First-principles data

Crystal, Symmetry, System, Method, EA [eV]
MgCd3Zn2S6, P31m, "(10-10) surface, 12.0 Å film", hybrid DFT (HSE06), 3.67
CdInAsS, R3m, "(11-20) surface, 12.7 Å film", HISS, 3.99
ZrICl, C2/m, "sheet, 1 layer", revTPSS, 3.45
Se6TeTi2, -, "polonium replacing tellurium (Po_Te) in a sheet, 1 in every 5 substituted", DFT (r2SCAN), 5.23